(001)-oriented Rb2CaH4 surface (I4/mmm), t_film = 7.3 Å | PBEsol | surface energy: 0.1 J/m2
(11-20)-oriented CoPd surface (R-3m), t_film = 6.7 Å | LDA (remark: doubtful: it includes the strain energy of another functional's geometry) | surface energy: 2.4 J/m2
(11-20)-oriented BeGeAs2 surface (R3m), t_film = 5.7 Å | PBE+rVV10L (remark: doubtful: it includes the strain energy of another functional's geometry) | surface energy: 0.9 J/m2
(11-20)-oriented wurtzite CdS surface (P63mc), t_film = 8.3 Å | PET-OMat-S (machine-learned potential) | surface energy: 0.3 J/m2
(11-20)-oriented InGaAlAs3 surface (P3m1), t_film = 8.3 Å | PET-MAD-S 1.6+D3(BJ) (machine-learned potential) | surface energy: 0.8 J/m2
(11-20)-oriented CdGeN2 surface (P3m1), t_film = 4.9 Å | PBE (remark: doubtful: it includes the strain energy of another functional's geometry) | surface energy: 0.7 J/m2
wurtzite GaAs (P63mc), (10-10) surface, 3.5 Å film | LDA (remark: doubtful: it includes the strain energy of another functional's geometry) | surface energy: 0.6 J/m2; vs expt.: GaAs (F-43m): surface energy = 0.73 J/m² (single crystal, (110) face, indentation bend fracture)
Cu2InScO4 (P-3m1), (11-20) surface, 8.3 Å film | MACE-MPA-0 (machine-learned potential) | surface energy: 0.9 J/m2
Pt2Mo-type VNi2 (Immm), (001) surface, 3.8 Å film | r²SCAN (remark: doubtful: it includes the strain energy of another functional's geometry) | surface energy: 3.0 J/m2
(100)-oriented ordered Sn0.5Ge0.5O2 surface (Cmmm), t_film = 6.5 Å | PBE (remark: doubtful: it includes the strain energy of another functional's geometry) | surface energy: 0.8 J/m2
(010)-oriented Li2TiO3 surface (C2/c), t_film = 8.6 Å | rigid-ion Morse (force field) | surface energy: 2.1 J/m2
(10-10)-oriented Pt2Al3 surface (P-3m1), t_film = 7.3 Å | vdW-DF-cx (remark: doubtful: it includes the strain energy of another functional's geometry) | surface energy: 2.2 J/m2
(100)-oriented RuRh surface (C2), t_film = 12.6 Å | LDA (remark: doubtful: it includes the strain energy of another functional's geometry) | surface energy: 3.4 J/m2
(010)-oriented CoFe surface (Cmme), t_film = 6.0 Å | PBE | surface energy: 2.3 J/m2
(110)-oriented Fe2Co surface (Cmme), t_film = 5.8 Å | PET-OMat-S (machine-learned potential) | surface energy: 2.6 J/m2
(010)-oriented BeHgZnTe3 surface (Cm), t_film = 6.4 Å | PBE+D3(BJ) (remark: doubtful: it includes the strain energy of another functional's geometry) | surface energy: 0.5 J/m2
WRuO4 (Cmmm), (100) surface, 10.2 Å film | PET-OMAD-S (machine-learned potential) | surface energy: 1.6 J/m2
(010)-oriented WVO4 surface (Cmmm), t_film = 10.1 Å | PBE (remark: doubtful: it includes the strain energy of another functional's geometry) | surface energy: 0.9 J/m2
(100)-oriented alpha-cristobalite SiO2 surface, t_film = 12.7 Å | revTPSS (remark: doubtful: it includes the strain energy of another functional's geometry) | surface energy: 2.0 J/m2; vs expt.: SiO2 (amorphous): mean surface energy = 0.27 J/m² (surface enthalpy)
(010)-oriented PdNiGeSi surface (Pmc21), t_film = 11.8 Å | PBEsol | surface energy: 1.8 J/m2
(100)-oriented MnFeNi2 surface (I-4m2), t_film = 5.2 Å | LDA (remark: not the ground state; doubtful: it includes the strain energy of another functional's geometry) | surface energy: 3.2 J/m2
(11-20)-oriented MgCdZnTe3 surface (P3m1), t_film = 6.8 Å | MACE-MPA-0 (machine-learned potential) | surface energy: 0.2 J/m2
(001)-oriented NiFe surface (C2/m), t_film = 17.0 Å | PBEsol | surface energy: 2.8 J/m2
(100)-oriented Zr3Ta2C5 surface (R-3m), t_film = 8.4 Å | PBE | surface energy: 4.0 J/m2